Computed values

1. HgCdSTe (R3m), +2% biaxial strain in the (0001) plane: DFT (PBEsol) minimum optical phonon frequency ω<sub>min</sub> at the Γ point (imaginary modes negative) 22.50 cm-1
2. Ta5Mn4Ni (P4/mmm): PET-OMat-S (machine-learned potential) minimum optical phonon frequency ω<sub>min</sub> at the Γ point (imaginary modes negative) 46.83 cm-1
3. intermetallic Sr<sub>2</sub>AuPd<sub>3</sub>Ga<sub>4</sub> (P-4m2): PET-OMat-S (machine-learned potential) minimum optical phonon frequency ω<sub>min</sub> at the Γ point (imaginary modes negative) 30.32 cm-1
4. SiHBr3 (P63), at 8 GPa: r2SCAN+D3(BJ) minimum optical phonon frequency ω<sub>min</sub> at the Γ point (imaginary modes negative) 73.11 cm-1
5. barium zirconium lead oxide BaZrPb<sub>2</sub>O<sub>6</sub> (P4mm): MACE-MPA-0 (machine-learned potential) minimum optical phonon frequency ω<sub>min</sub> at the Γ point (imaginary modes negative) -88.56 cm-1
6. InFe5S8 (C2/m): MACE-MPA-0 (machine-learned potential) minimum optical phonon frequency ω<sub>min</sub> at the Γ point (imaginary modes negative) -83.36 cm-1
7. rubidium gold hydride Rb<sub>4</sub>AuH<sub>3</sub> (Fmmm): SevenNet-0 (machine-learned potential) minimum optical phonon frequency ω<sub>min</sub> at the Γ point (imaginary modes negative) 20.72 cm-1
8. Tl<sub>4</sub>Sb<sub>3</sub>PS<sub>4</sub> (Cm): PET-OMat-S (machine-learned potential) minimum optical phonon frequency ω<sub>min</sub> at the Γ point (imaginary modes negative) 15.80 cm-1
9. intermetallic Co<sub>2</sub>NiSn (P4/mmm): DFT (PBEsol) (remark: doubtful: it relaxed to a cell whose proportions differ from the given one's by over 8%) minimum optical phonon frequency ω<sub>min</sub> at the Γ point (imaginary modes negative) 111.3 cm-1
10. C38H40Cl6N6O2S2 (P-1), at 2 GPa: PET-OMAD-S+D3(BJ) (machine-learned potential) minimum optical phonon frequency ω<sub>min</sub> at the Γ point (imaginary modes negative) 35.23 cm-1
11. Cd6Si2NF (Fm-3m): PET-MAD-S 1.6 (machine-learned potential) minimum optical phonon frequency ω<sub>min</sub> at the Γ point (imaginary modes negative) -98.24 cm-1
12. LuNiSi (I41md): HSE06 hybrid DFT minimum optical phonon frequency ω<sub>min</sub> at the Γ point (imaginary modes negative) 79.25 cm-1